According to HSE06, Mn on Sn's site in rutile SnO2 in P42/mnm (charge +1, spin 2, about C2v symmetry, nucleus: Sn with 6 O at 2.02 to 2.25 Å, 3.94 Å from the atom with the most spin, mean of 2 alike) (remark: the isotropic part lacks core polarization) has an isotropic ¹¹⁹Sn hyperfine coupling constant A_iso of 20.7 MHz and an anisotropic ¹¹⁹Sn hyperfine coupling constant b (A∥ = a + 2b) of 0.97 MHz.